## aminated monoclinic HfO2(001), with 3.8 bridging NH2 and 3.8 bridging OH per nm², then modified (added HCl: 1.9 per nm²), recoil ejection of HfCl from the surface, kick along the outward normal to the group HfCl as a whole with ligands that it shared with its neighbours, which has 6 Hf-O and 1 Cl-Hf bonds to the surface and whose Hf lies 3.18 Å below the highest atom, 1.06 nm² cell at 0 K
DFT (r2SCAN) results
average Bader charge on the bonded O neighbours prior to recoil: -1.31 e